DFT results

Within HSE06 on r²SCAN+rVV10 geometries, a freestanding (001)-oriented tetragonal Hf₀.₅Zr₀.₅O₂ (P42/nmc) thin film with a thickness of 6 cation layers (indices defined for lattice constants 3.6, 3.6, 5.2 Å, hafnium and zirconium occupying alternate planes, double-sided adsorption with 1 NH₃ per side in a 26 Å² cell) (remark: not checked against measurements) is found to have an E(parent bulk) − E(monoclinic P21/c bulk) of 124.3 meV per cation.
a freestanding (112)-oriented tetragonal ZrO₂ (P42/nmc) thin film with a thickness of 8 cation layers (both surfaces with 1 × (2 Cl in place of one O) per 37 Å² cell each, indexed to a 3.6 Å × 3.6 Å × 5.2 Å cell) was studied in PBEsol on r²SCAN+rVV10 geometries (remark: not checked against measurements), where its E(parent bulk) − E(monoclinic P21/c bulk) equals 78.7 meV per cation.
an unsupported (111) nanosheet comprising 5 cationic layers of orthorhombic Pca21-HfO₂ (polar axis ∥ c, double-sided H₂O adsorption at 1 per 45 Å² per face) was studied in LDA on r²SCAN+rVV10 geometries (remark: not checked against measurements), where its E(parent bulk) − E(monoclinic P21/c bulk) equals 48.6 meV per cation.